1. TlSbO$_{3}$ in P$\bar{3}$1c, #163: r²SCAN+rVV10 (remark: without LO-TO splitting) highest zone-center phonon frequency 663 cm-1
2. Ba$_{2}$LaF$_{8}$ in Immm, #71: DFT-r2SCAN (remark: has imaginary modes; without LO-TO splitting) highest zone-center phonon frequency 393 cm-1